Simulation summary

| compound | space group | system | functional | result |
|---|---|---|---|---|
| Pt5MnAs | P4/mmm | - | HSE06 | density of states N(E) averaged over approximately EF ± 0.4 eV 0.332 states/eV per atom; spin polarisation in the vicinity of the Fermi level 10.82 %; largest atomic spin magnetic moment 4.415 μ_B |
| BiMgO3 (11-20) surface | R-3 | 11.1 Å film | HISS+SOC | calculated E_gap 2.75 eV |